1. rearranged form of fluorinated monoclinic HfO2(-111), with F, after replacing 0.8 O per nm² by 2 F each, removal of one surface atom as HfF4(g), 1.31 nm² cell: rev-vdW-DF2//r2SCAN+rVV10 (remark: not checked against measurements; a rebuilt layer, which a real surface needn't reach; an upper bound) removal energy (at the easiest site found, with any ligands taken from the surface) 2.22 eV
2. amorphous InGaZnO4 (cooled at 3 K/ps), Zn atom (bonded to 4 O; 3.70 Å from the defect) at an O vacancy holding two H (charge +2; as one H on metal and a hydroxyl; the missing O was bonded to 3 In and 1 Zn; nearest metals In at 2.1 Å, In at 2.1 Å, In at 2.6 Å, Zn at 2.7 Å and Ga at 3.2 Å): r2SCAN (remark: not checked against measurements; a learned potential made the glass; without the cell's charged background, about 0.2 eV higher per unit of positive charge; with the core hole its sign may differ) initial-state Zn 1s binding-energy shift (relative to its element's mean in the defect-free film) 0.27 eV, initial-state Zn 1s binding-energy shift (relative to the same atom without the defect) 0.08 eV
3. Si₃N₄/Si(111) interface with a nearby nitrogen vacancy, 2.9 Å from interface 2 on the amorphous Si₃N₄ side, bonded to 3 Si atoms, E_F at the valence-band top of Si, relative to molecular N₂: HSE06 (remark: one site in one model; not checked against measurements) formation energy (charge +1) 2.35 eV, formation energy (charge 0) 3.60 eV
4. clean Si(100)-p(2×2) buckled-dimer surface after addition of 0.8 HF per nm², recoil ejection of H from the surface, H bonded to 1 surface Si atom and 0.07 Å lower than the highest atom, initial velocity along the outward normal, 1.18 nm² supercell, T = 0 K: r2SCAN (remark: Bader's method divides the host's own bonds unreliably) mean Bader charge of the Si bonded to it (before the kick) 0.64 e
5. clean (0001) surface of cobalt, reaction Hf(NMe2)4 → Hf(NMe2)3* + NMe2* (Hf(NMe2)4 = tetrakis(dimethylamido)hafnium) at a full inhibitor layer of bis(dimethylamino)dimethylsilane (bound by SiMe2(NMe2)2 → SiC6H17N2* + ½ H2; 0.7 per nm²), 1.47 nm² supercell: r2SCAN+rVV10 (remark: an unconfirmed saddle; the inhibitors move aside, over an unknown barrier) reacting Hf-N distance at the transition state 3.06 Å, reacting N-Co distance at the transition state 1.89 Å
6. alpha-cristobalite SiO₂ (101) surface carrying 4.9 × 10¹⁴ single silanols/cm², band of the torsion of NH2 bonded to Hf (mixed with the motion of the slab's own bonds; one mode per cell) at the reacting site after the step O-HfCl3* + NH3 → O-HfCl2(NH2)* + HCl (earlier: HfCl4 binds at O-H and loses Cl as HCl), cell area 1.6 nm²: rev-vdW-DF2 (remark: such values missed their lab check in r2SCAN+rVV10; the product may have lower forms; less sure, as it couples to atoms that were held) harmonic wavenumber 416 cm-1
7. breakdown of CH₂CNCH₂ already adsorbed on Al-terminated θ-CuAl₂(001) into co-products CH₂N* and CH₂C*: harmonic transition-state theory on optB88-vdW//rev-vdW-DF2 (remark: the same calculation in rev-vdW-DF2 missed its lab check on barriers; the surface itself rearranges; the barrier may be too low, as DFT didn't follow the whole path) log10 of the forward rate constant in s⁻¹ (200 °C) 1.7, log10 of the forward rate constant in s⁻¹ (300 °C) 4.0, log10 of the forward rate constant in s⁻¹ (400 °C) 5.6
8. LaScO₃ (perovskite), coherent (001) layer, biaxial misfit strain u_m = 0%, single Pnma domain, pseudo-cubic axes ordered a ≤ b, strain-clamped response at 0 K: PBEsol (remark: not checked against measurements) lowest principal static permittivity 29.6, middle principal static permittivity 32.5, highest principal static permittivity 32.9
9. isolated Al adatom at the A-type step (square microfacet) of Ru(0001): RPBE energy at the step's foot relative to the terrace -1.087 eV
10. gas-phase ion-pair formation e⁻ + Ga(iPr)2 → Ga(iPr)⁺ + iPr⁻ + e⁻: ωB97M-V//ωB97X-D3(BJ) (remark: not checked against measurements) thermochemical threshold energy at 0 K 8.36 eV
11. the reaction CH3C(CH2)CH3* → CH3CCH3* + CH2* on Si-terminated tetragonal WSi2(112): rev-vdW-DF2 (remark: this method missed its lab check) activation barrier from the adsorbed reactant 1.58 eV, energy of the transition state relative to the gas-phase reactant 0.33 eV
12. Mo(110) whose terrace holds 3.6 I atoms per nm², etch step *MoI2 + *I → MoI3(g) (the Mo is an adatom, and takes I from the terrace), 1.12 nm² surface cell: RPBE//r2SCAN+rVV10 (remark: not checked against measurements; another form of the site takes a further ligand with no barrier; the open-shell product is less sure) reaction energy (to the separated products) 4.27 eV